{"formula": "Al₁₁La₃", "sg": "C2/m, no. 12", "case": "aluminum-site germanium (12-fold site), 1/22 substitution", "xc": "DFT (LDA)", "remark": "doubtful: it includes the strain energy of another functional's geometry", "substitution energy [eV]": 0.18}
{"formula": "ordered Bi₂S₁.₅Te₁.₅", "sg": "C2/m, no. 12", "case": "two-dimensional (2D) nanosheet, number of layers: 1", "xc": "PBE+D3(BJ)", "mean distance to the nearest neighbour [Å]": 2.870, "height between the outermost atoms [Å]": 7.347, "lattice constant a [Å]": 4.182, "lattice constant b [Å]": 7.243}